First-principles data

compound	system	functional	remark	solute segregation energy at the as-cleaved fracture surface, no redistribution to more stable sites, relative to a substitutional site in bulk Mo (negative means attraction to the surface) [eV]
Ar at the Σ3 (110) twist grain boundary in bcc Mo	one solute atom per 0.84 nm²	DFT (r2SCAN)	not checked against measurements	-7.01